{"formula": "NbMoCN (11-20) surface", "sg": "P3m1", "case": "slab thickness = 7.3 Å", "xc": "r2SCAN", "remark": "doubtful: it includes the strain energy of another functional's geometry", "surface energy [J/m^2]": 2.58}
{"formula": "YIn3N4", "sg": "Pm-3m", "case": "Se substituting for N (next to 4 In and 2 Y), 1 in 16", "xc": "r2SCAN", "mean density of states in a window of roughly ±0.4 eV centred on E_F [states/eV per atom]": 0.050}
{"formula": "YScTa2O8", "sg": "P2", "xc": "PBEsol", "remark": "doubtful", "hole effective mass (harmonic mean over directions) [mₑ]": 2.745}
{"formula": "WHfS2Te2", "sg": "P-6m2", "case": "Cl at the Te position, 1 in every 8 substituted", "xc": "PET-MAD-S 1.6 (machine-learned potential)", "remark": "doubtful: it includes the strain energy of another functional's geometry", "substitutional energy [eV]": -2.54}
{"formula": "BeGeAs2", "sg": "R3m", "xc": "PBE", "wavenumber of the lowest-lying optical phonon at the Brillouin zone centre (negative if imaginary) [cm^-1]": 73.15}
{"formula": "Cs2Pd2PtS4", "sg": "Fmmm", "xc": "PBEsol", "G_H [GPa]": 9.83, "E_VRH [GPa]": 25.82, "ω_max(Γ) of the simulation cell [cm^-1]": 371.6, "excess enthalpy over a mechanical mixture of Fmmm Cs2Pt3S4 and Fmmm Cs2Pd3S4 [meV atom⁻¹]": -2.922, "ν_H": 0.314, "longitudinal acoustic velocity (polycrystalline average) [km/s]": 2.528}
{"formula": "TiTaGe2Si2 (1 1 0) surface", "sg": "F222", "case": "slab thickness = 8.5 Å", "xc": "PBEsol", "surface energy [J/m^2]": 2.34}
{"formula": "CaMgF4", "sg": "P4/mmm", "case": "Ag at the Ca position, 1 in every 4 substituted", "xc": "HSE03", "net spin magnetic moment per cell [Bohr magnetons]": 1}
{"formula": "MnFe6 (0 0 1) surface", "sg": "C2/m", "case": "slab thickness = 21.6 Å", "xc": "PBEsol", "remark": "doubtful", "average nearest-neighbor distance ⟨d_NN⟩ [Å]": 2.381, "film thickness (nucleus to nucleus) [Å]": 20.39, "shortest nearest-neighbor distance [Å]": 2.309}
{"formula": "CoFe", "sg": "P-6m2", "case": "(11-20) surface, 4.8 Å film", "xc": "PBE", "remark": "doubtful: it includes the strain energy of another functional's geometry", "surface energy [J/m^2]": 2.86}
{"formula": "BN", "sg": "F-43m", "case": "(110) surface, 7.7 Å film", "experiment": "bulk BN (zincblende, F-43m): band gap = 6.4 eV (300 K, indirect)", "xc": "WC", "calculated energy gap [eV]": 2.40}
{"formula": "Nb2AsP (0 1 0) surface", "sg": "Pc", "case": "slab thickness = 14.3 Å", "xc": "PBE", "remark": "doubtful: it includes the strain energy of another functional's geometry", "surface energy [J/m^2]": 1.86}
{"formula": "MgCr2O4", "sg": "I41/amd", "case": "neutral interstitial H atom, 28-atom supercell", "xc": "PBE", "net spin magnetic moment per cell [Bohr magnetons]": 1, "maximum atom-resolved spin moment [Bohr magnetons]": 3.635}
{"formula": "L10 CoPt", "sg": "P4/mmm", "case": "(110) surface, 7.6 Å film", "xc": "r2SCAN", "mean density of states in a window of roughly ±0.2 eV centred on E_F [states/eV per atom]": 1.017, "spin polarization near E_F [%]": -60.78, "maximum atom-resolved spin moment [Bohr magnetons]": 2.274}
{"formula": "AlInO3", "sg": "P63/mmc", "case": "(10-10) surface, 11.4 Å film", "xc": "rev-vdW-DF2", "electron affinity [eV]": 4.46}
{"formula": "Be2GaTi3 (10-10) surface", "sg": "P-3m1", "case": "slab thickness = 3.7 Å", "xc": "r2SCAN", "remark": "doubtful: it includes the strain energy of another functional's geometry", "surface energy [J/m^2]": 2.37}
{"formula": "W", "sg": "Im-3m", "case": "neutral H interstitial, 32-atom cell", "xc": "PBEsol", "mean density of states in a window of roughly ±0.4 eV centred on E_F [states/eV per atom]": 0.476}
{"formula": "Ba3BPO3", "sg": "P63/mmc", "case": "Si at the P position, 1 in every 6 substituted", "xc": "r2SCAN", "lattice parameter along the a axis [Å]": 5.535, "unit-cell edge length c [Å]": 13.57, "mean distance between the dopant and its 8 nearest neighbours [Å]": 3.489, "relative change in volume per atom [%]": 0.422}
{"formula": "In2Ga6TeSe7", "sg": "P3m1", "xc": "PBE+D3(BJ)", "E_form [eV/atom]": -0.49}
{"formula": "InSb (1 1 0) surface", "case": "slab thickness = 9.4 Å", "experiment": "electron affinity = 4.59 eV (single crystal, (110) face, photoelectric threshold minus gap)", "xc": "HSEsol", "electron affinity [eV]": 3.77}
{"formula": "HfZrS2Se2", "sg": "Cm", "case": "sheet, 1 layer", "xc": "optB88-vdW", "VBM depth below vacuum [eV]": 6.06}
{"formula": "AlIn5P3As3", "sg": "Cm", "xc": "PET-OMat-S (machine-learned potential)", "mean atomic volume [Å^3/atom]": 26.9}
{"formula": "MgSnP2", "sg": "I-42d", "case": "neutral Mg-on-Sn antisite, 32-atom cell", "xc": "PBE", "mean outward displacement of first-shell atoms from the defect site [Å]": 0.014, "largest atomic shift in the host crystal [Å]": 0.080}
{"formula": "CdZnSSe (11-20) surface", "sg": "P3m1", "case": "slab thickness = 6.0 Å", "xc": "PET-OMat-S (machine-learned potential)", "surface energy [J/m^2]": 0.22}
{"formula": "NaLiNb2O6", "sg": "R3", "xc": "revPBE", "calculated energy gap [eV]": 4.02}
{"formula": "Ga2AlP3 (0 1 0) surface", "sg": "Imm2", "case": "slab thickness = 11.7 Å", "xc": "PBE", "electron affinity [eV]": 4.31}
{"formula": "Ni2In3 (10-10) surface", "sg": "P-3m1", "case": "slab thickness = 7.5 Å", "xc": "PBE", "calculated energy gap [eV]": 0.00}
{"formula": "WMoGeSi3 (0 1 0) surface", "sg": "Amm2", "case": "slab thickness = 4.6 Å", "xc": "LDA", "mean density of states in a window of roughly ±0.2 eV centred on E_F [states/eV per atom]": 0.669}
{"formula": "Ag2Se", "sg": "P212121", "case": "(001) surface, 3.8 Å film", "experiment": "bulk Ag2Se (P212121): band gap = 0.08 eV (293 K)", "xc": "PBE", "calculated energy gap [eV]": 0.56}
{"formula": "cubic Li3Bi", "sg": "Fm-3m", "case": "neutral Li vacancy (next to 4 Bi and 4 Li), 32-atom cell, Li-rich", "xc": "MACE-MPA-0+D3(BJ) (machine-learned potential)", "formation energy [eV]": 1.10}
{"formula": "TaNbAs2Sb2", "sg": "Cm", "xc": "PBEsol", "mean Sb–neighbor distance (6 nearest neighbors) [Å]": 2.858}
{"formula": "Ga4As3P", "sg": "P-43m", "case": "neutral As on the P site, 32-atom host supercell, chemical potentials taken from the elemental phases", "xc": "PW91", "formation energy [eV]": 0.09}